Computed values

the transition state of the gas-phase abstraction Al(CH3)3 + OH → Al(CH2)(CH3)2 + H2O, doublet path by ωB97X-D3(BJ) → absolute value of the imaginary frequency 1184 1/cm, Al···O separation in the additional bonding contact between the reactants 1.90 Å, MBO of the extra Al–O bond between the two reactants 0.65, Hirshfeld charge of the first reactant fragment 0.10 e, net spin population (α − β) on the first reactant moiety 0.94
transition state of the gas-phase reaction HfCp2Cl2 + Si(O)(OSiH3)2 → Hf(OSi(OSiH3)2(cyclo[CHCHCHCHCH]))CpCl2, singlet path; second reactant: a molecular model of a silanone, which is an Si=O; surface modeled: silica by ωB97X-D3(BJ) → absolute value of the imaginary frequency 85 1/cm, Hirshfeld charge of the first reactant fragment 0.45 e
transition state for formation of Pt(SiH3)Cl(CO)2 and SiH3Cl from PtCl2(CO)2 and Si2H6 by homogeneous vapor-phase silylation, step 1 of 2 on the singlet surface by ωB97X-D3(BJ) → absolute value of the imaginary frequency 209 1/cm, Pt···Si separation in the additional bonding contact between the reactants 2.78 Å, MBO of the extra Pt–Si bond between the two reactants 0.17, Hirshfeld charge of the first reactant fragment 0.09 e
transition state of the gas-phase protolysis Si(CH3)3(N(CH3)2) + HCOOH → Si(CH3)2(N(CH3)2)(OCHO) + CH4, reaction path with 2S+1 = 1 by ωB97X-D3(BJ) → absolute value of the imaginary frequency 1079 1/cm, Hirshfeld charge of the first reactant fragment 0.20 e
transition state of the gas-phase ligand exchange Rh(CH2CHCH2)3 + SiH3N(CH3)2 → Rh(CH2CHCH2)2(N(CH3)2) + SiH3CH2CHCH2, step 1 of 2 on the singlet surface by ωB97X-D3(BJ) → absolute value of the imaginary frequency 237 1/cm, Hirshfeld charge of the first reactant fragment 0.16 e
SiCl(CH3)3 + HI → SiI(CH3)3 + HCl protolysis transition state in the gas phase, reaction path with 2S+1 = 1 by ωB97X-D3(BJ) → absolute value of the imaginary frequency 266 1/cm, Hirshfeld charge of the first reactant fragment 0.18 e
transition state for the gas-phase ligand-exchange reaction BBr3 + AlCl3 → BBr2Cl + AlBrCl2, step 1 of 2 on the singlet surface by ωB97X-D3(BJ) → absolute value of the imaginary frequency 162 1/cm, Hirshfeld charge of the first reactant fragment 0.16 e
transition state for the gas-phase ligand-exchange reaction ZnCl2 + SiH2Cl2 → ZnHCl + SiHCl3, reaction path with 2S+1 = 1 by ωB97X-D3(BJ) → absolute value of the imaginary frequency 59 1/cm, Zn···Cl separation in the additional bonding contact between the reactants 2.55 Å, MBO of the extra Zn–Cl bond between the two reactants 0.31, Zn···Si separation in the additional bonding contact between the reactants 2.60 Å, MBO of the extra Zn–Si bond between the two reactants 0.23, Hirshfeld charge of the first reactant fragment 0.08 e
the transition state of the gas-phase abstraction Ru(cymene)(chd) + H → Ru(cyclo[C(CH(CH3)2)CHCHC(CH2)CHCH])(chd) + H2, doublet path; chd: 1,3-cyclohexadiene, cymene: p-cymene by ωB97X-D3(BJ) → absolute value of the imaginary frequency 1512 1/cm, Hirshfeld charge of the first reactant fragment 0.04 e, net spin population (α − β) on the first reactant moiety 0.54
transition state of the gas-phase silylation RhCp(CO)2 + SiH4 → Rh(SiH3)(CO)2 + CpH, step 1 of 2 on the singlet surface by ωB97X-D3(BJ) → absolute value of the imaginary frequency 166 1/cm, Rh···H separation in the additional bonding contact between the reactants 1.91 Å, MBO of the extra Rh–H bond between the two reactants 0.25, Hirshfeld charge of the first reactant fragment 0.07 e
gas-phase transition state en route from MoO2Cl2 and BCl3 to the addition product MoO(BCl2O)Cl3, reaction path with 2S+1 = 1 by ωB97X-D3(BJ) → absolute value of the imaginary frequency 53 1/cm, Hirshfeld charge of the first reactant fragment 0.21 e
transition state for formation of Hf(CH3O)3(SiH3) and CH3OH from Hf(CH3O)4 and SiH4 by homogeneous vapor-phase silylation, reaction path with 2S+1 = 1 by ωB97X-D3(BJ) → absolute value of the imaginary frequency 939 1/cm, Hirshfeld charge of the first reactant fragment 0.14 e